Computed values

Compound, Symmetry, Theory, net magnetic moment μ [μB/atom]
defect chalcopyrite Ga2HgS4, -, r2SCAN+rVV10, 0.00
Ga2Co5Fe, "P4/mmm, #123", r²SCAN, 1.35
ordered GeSe0.75S0.25, "P-1, #2", r2SCAN+rVV10, 0.00
anticotunnite Rb2S, -, r²SCAN, 0.00
Co2Mn5, "R-3m, #166", r²SCAN, 0.00
GaBa2GeN, "P21/m, #11", r²SCAN, 0.00
hexagonal Ge2Sb2Te5, P-3m1, r2SCAN+D4, 0.00
LaCuAl3, I4mm, r²SCAN, 0.00